Computed values

1. an extra Y atom in amorphous Al2O3, charge +3, mean over cells' lowest sites: r2SCAN (remark: a learned potential made the glass) net Bader charge of Y 2.27 e, total magnetization 0 Bohr magnetons
2. cubic Y2O3 (space group Ia-3), interstitial O next to interstitial O, charge -2: r2SCAN Bader charge on a single Y atom at 4.3 Å from the defect centre 2.21 e, Bader charge on a single O atom at 4.7 Å from the defect centre -1.44 e, avg. Bader charge (2 O sites, 4.9 Å from defect center) -1.44 e
3. one Y atom on free-standing monolayer 1H-MoS2 with two neighbouring empty S columns, where it lands: r2SCAN+rVV10 net Bader charge of Y 1.74 e, Y magnetic moment (Hirshfeld) 0.02 Bohr magnetons, total magnetization 1 Bohr magnetons, closest Y–S distance 2.56 angstrom, closest Y–Mo distance 2.86 angstrom
4. one Y atom on free-standing graphene with a divacancy rebuilt as three pentagons and three heptagons, where it lands: r2SCAN+rVV10 (remark: an electronic state is unsure) net Bader charge of Y 1.70 e, closest Y–C distance 2.42 angstrom
5. one Y atom on free-standing monolayer 1H-WS2 with two neighbouring empty S columns, where it lands: r2SCAN+rVV10 net Bader charge of Y 1.64 e, Y magnetic moment (Hirshfeld) 0.07 Bohr magnetons, total magnetization 1 Bohr magnetons, closest Y–S distance 2.72 angstrom, closest Y–W distance 2.83 angstrom
6. an extra Y atom in amorphous WN, relaxed from the largest voids, mean over sites: r2SCAN (remark: a learned potential made the glass) net Bader charge on Y at the saddle point of the lowest-barrier jump 1.98 e, Bader volume of Y at the transition state of the easiest hop 13.1 Å3, magnetic moment of Y at the saddle point of the lowest-barrier hop 0.0 Bohr magnetons, d_min(Y–X), X = any atom, at the lowest-energy-barrier saddle point 2.19 angstrom
7. Ir (space group Fm-3m), Y on Ir's site at the intrinsic stacking fault on (111): r2SCAN net atomic charge of Y from Bader analysis, site nearest the fault plane 1.62 e, nearest-neighbor distance of Y on the site nearest the fault plane 2.78 angstrom, Q_Bader(Y), far from the fault 1.62 e, distance between Y and its closest neighboring atom, far from the fault 2.77 angstrom, relaxation volume far from the fault 8.1 Å3
8. Y on Ti's site in amorphous TiN, mean over sites: r2SCAN (remark: a learned potential made the glass) net Bader charge of Y 1.84 e, atoms-in-molecules (AIM) volume of Y 12.9 Å3, Y magmom 0.0 Bohr magnetons, NN distance around Y 2.22 angstrom
9. Al (space group #225), Y replacing Al at the coherent twin interface with (111) twin plane: r2SCAN (VASP) net atomic charge of Y from Bader analysis, site nearest the fault plane 1.2 e, minimum Y–Al separation for the site nearest the fault plane 2.922 angstrom, off-center displacement of Y at the site closest to the fault plane 0.00 angstrom, Q_Bader(Y), far from the fault 1.1 e, d_min(Y–Al) far from the fault 2.919 angstrom, Y off-site displacement (far from the fault plane) 0.00 angstrom
10. an extra Y atom in amorphous InGaZnO4, charge +3, mean over cells: r2SCAN (remark: a learned potential made the glass) Bader charge of Y in the initial state of the migration 2.28 e, total magnetic moment in the initial state of migration 0 Bohr magnetons, distance between Y and the closest neighboring atom in the initial configuration for migration 2.15 angstrom, E_strain(IS) of the amorphous host, migration 5.04 eV
11. Y interstitial in hydrogenated amorphous silicon nitride (a-SiN:H, 20 at.% H), charge +1, mean over cells: r2SCAN (remark: the glass is a bond-switching model) Bader charge of Y in the initial state of the migration 2.18 e, total magnetic moment in the initial state of migration 0 Bohr magnetons, distance between Y and the closest neighboring atom in the initial configuration for migration 2.27 angstrom, E_strain(IS) of the amorphous host, migration 6.19 eV
12. single Y adatom on a free-standing h-BN monolayer containing a single N vacancy, where it lands from above: r2SCAN+rVV10 net Bader charge of Y 1.02 e, Y magnetic moment (Hirshfeld) 1.27 Bohr magnetons, total magnetization 2 Bohr magnetons, closest Y–B distance 2.43 angstrom, closest Y–N distance 2.57 angstrom
13. lone Y atom on a substrate-free pristine 1H-MoTe2 single layer, where it lands: r2SCAN+rVV10 net Bader charge of Y 1.06 e, Y magnetic moment (Hirshfeld) 1.33 Bohr magnetons, total magnetization 3 Bohr magnetons, closest Y–Te distance 2.96 angstrom
14. lone Y atom on a substrate-free pristine 1H-TaS2 single layer, where it lands: rev-vdW-DF2 net Bader charge of Y 1.76 e, Y magnetic moment (Hirshfeld) 0.00 Bohr magnetons, total magnetization 0 Bohr magnetons, closest Y–S distance 2.46 angstrom, closest Y–Ta distance 3.49 angstrom
15. one Y atom on free-standing monolayer 1H-NbS2 with one S vacancy in the upper face, where it lands from below: rev-vdW-DF2 net Bader charge of Y 1.74 e, Y magnetic moment (Hirshfeld) 0.00 Bohr magnetons, total magnetization 0 Bohr magnetons, closest Y–S distance 2.46 angstrom, closest Y–Nb distance 3.45 angstrom
16. Cu (space group #225), Cu-site Y at the (111) ESF: r2SCAN net atomic charge of Y from Bader analysis, site nearest the fault plane 1.51 e, nearest-neighbor distance of Y on the site nearest the fault plane 2.655 angstrom, Q_Bader(Y), far from the fault 1.51 e, distance between Y and its closest neighboring atom, far from the fault 2.655 angstrom, relaxation volume far from the fault 16.7 Å3